DFT results

Within v2-sregTM, WC-type HfS [P-6m2] is found to have a DOS near E_F (about ±0.4 eV) of 0.111 states/eV per atom.
Within r2SCAN meta-GGA, NaIrPb2O6 [R3] is found to have a DOS near E_F (about ±0.4 eV) of 0.383 states/eV per atom.
Within DFT-LDA, Ga_Sn (next to 1 Ge and 3 Sn) in Sn5Ge7 [P3] (substitution level 1/15) is found to have a DOS near E_F (about ±0.4 eV) of 0.134 states/eV per atom.
Within r2SCAN meta-GGA, a neutral Al vacancy (site 5 of 6) in Ga2Al6N7P [P3m1] (48-atom cell) is found to have a DOS near E_F (about ±0.4 eV) of 0.070 states/eV per atom.
Within DFT (PBEsol), neutral In_N in Mg6In2N [Fm-3m] (periodic cell with 72 atoms) is found to have a DOS near E_F (about ±0.4 eV) of 0.390 states/eV per atom.
Within TM, Sr3Zn2Ga [P-3m1] is found to have a DOS near E_F (about ±0.4 eV) of 0.667 states/eV per atom.
Within r2SCAN+SOC, W_Ti in TiCuSn4 [P4/mcc] (substitution level 1/4) is found to have a DOS near E_F (about ±0.4 eV) of 0.531 states/eV per atom.
Within PBEsol+U, neutral V_Sr (site 2 of 2) in Sr3Ta2TiO9 [P-3m1] (periodic cell with 30 atoms) is found to have a DOS near E_F (about ±0.4 eV) of 0.195 states/eV per atom.
A neutral Mo vacancy (next to 6 Mo and 2 Ru) in Mo8Ru [I4/mmm] (27-atom cell) was studied in r2SCAN meta-GGA, where its DOS near E_F (about ±0.4 eV) equals 0.730 states/eV per atom.
A neutral Si-on-Cu antisite in BaCuSi [P213] (24-atom cell) was studied in HSE06 hybrid DFT, where its DOS near E_F (about ±0.4 eV) equals 0.447 states/eV per atom.
A neutral S vacancy (site 6 of 6) in Mo3SnS6Se2 [P3m1] (36-atom cell) was studied in GFN1-xTB (tight binding), where its DOS near E_F (about ±0.4 eV) equals 0.137 states/eV per atom.
Neutral In_i in Ag12CuIn3 [P4/mmm] (periodic cell with 32 atoms) was studied in HSE03, where its DOS near E_F (about ±0.4 eV) equals 0.256 states/eV per atom.
FeCoSi [P-62m] was studied in r2SCAN meta-GGA, where its DOS near E_F (about ±0.4 eV) equals 0.491 states/eV per atom, its spin polarisation of the electronic states near the Fermi level equals -58.02 % and its maximum site-projected spin moment equals 2.601 μB.
Within r2SCAN meta-GGA, neutral Ge_Pd in Sc2Pd2Ge3 [P21/m] (periodic cell with 28 atoms) is found to have a DOS near E_F (about ±0.4 eV) of 0.406 states/eV per atom.
Within HSE06 hybrid DFT, Nb_Ta (next to 13 Ta and 1 Te) in a sheet of Ta5Te2 (substitution level 1/20) is found to have a DOS near E_F (about ±0.4 eV) of 0.478 states/eV per atom.
Neutral Ga_N in Zr4GaPN2 [P-6m2] (periodic cell with 32 atoms) was studied in r2SCAN-L, where its DOS near E_F (about ±0.4 eV) equals 0.300 states/eV per atom.
S substituting for O in Ca6Al2O [C2/m] (1 in 4) was studied in HSE06 hybrid DFT, where its DOS near E_F (about ±0.4 eV) equals 0.548 states/eV per atom.
Within MS-PBEl, Br_O in rock-salt CdO (substitution level 1/16) is found to have a DOS near E_F (about ±0.4 eV) of 0.038 states/eV per atom.
Within WC, neutral V_Al (next to 6 Ni) in Hf2Ni3CuAl2 [P3m1] (periodic cell with 32 atoms) is found to have a DOS near E_F (about ±0.4 eV) of 0.574 states/eV per atom.
Sc7CBr12 [R3] was studied in optB86b-vdW (remark: doubtful: a missing or small moment may come from starting with too little spin, or none), where its DOS near E_F (about ±0.4 eV) equals 0.416 states/eV per atom.
Cu_Pd (site 3 of 3) in Fe3Co4Pd3 [P3m1] (16.7% Cu doping) was studied in r2SCAN meta-GGA, where its DOS near E_F (about ±0.4 eV) equals 0.790 states/eV per atom, its spin polarisation of the electronic states near the Fermi level equals -64.86 %, its net spin magnetisation per cell equals 33.26 μB and its maximum site-projected spin moment equals 2.911 μB.
Within rMS-RPBEl, Mg14MnGa [P-6m2] is found to have a DOS near E_F (about ±0.4 eV) of 0.414 states/eV per atom, a spin polarisation of the electronic states near the Fermi level of -21.09 % and a maximum site-projected spin moment of 4.038 μB.
Within r2SCAN+SOC, I substituting for Te (site 1 of 2) in Y6GeTe3Se2 [C2/m] (1 in 9) is found to have a DOS near E_F (about ±0.4 eV) of 0.397 states/eV per atom.
Within DFT (PBEsol), Si_Cu in Cu2SnTe3 [Cm] (substitution level 1/10) is found to have a DOS near E_F (about ±0.4 eV) of 0.389 states/eV per atom.
Within r2SCAN+D3(BJ)-ATM, Ta substituting for Hf in HfPd6Al [P4/mmm] (1 in 4) is found to have a DOS near E_F (about ±0.4 eV) of 0.367 states/eV per atom.
S_Se (site 1 of 8) in Ta2WMoSe8 [P3m1] (substitution level 1/24) was studied in optB88-vdW, where its DOS near E_F (about ±0.4 eV) equals 0.357 states/eV per atom.
Sc4RuPd2Zn [C2/m] was studied in r2SCAN meta-GGA, where its DOS near E_F (about ±0.4 eV) equals 0.547 states/eV per atom.
Within HSE06 hybrid DFT, Ti2Pt [I4/mmm] is found to have a DOS near E_F (about ±0.4 eV) of 0.446 states/eV per atom.
Neutral Pt_Bi in Sc6PtBi2 [P31m] (periodic cell with 27 atoms) was studied in MS-PBEl, where its DOS near E_F (about ±0.4 eV) equals 1.073 states/eV per atom.
Neutral Nb_Ag in Nb3Mo3AgAl [R3] (periodic cell with 32 atoms) was studied in DFT-LDA, where its DOS near E_F (about ±0.4 eV) equals 1.010 states/eV per atom.
Cu substituting for Pt (next to 4 Mn and 8 Pt) in YMnPt6 [P4/mmm] (1 in 24) was studied in r2SCAN meta-GGA, where its DOS near E_F (about ±0.4 eV) equals 0.663 states/eV per atom, its spin polarisation of the electronic states near the Fermi level equals 5.34 % and its maximum site-projected spin moment equals 4.207 μB.
Within optB88-vdW, ScRuC2 [P4/nmm] is found to have a DOS near E_F (about ±0.4 eV) of 0.505 states/eV per atom.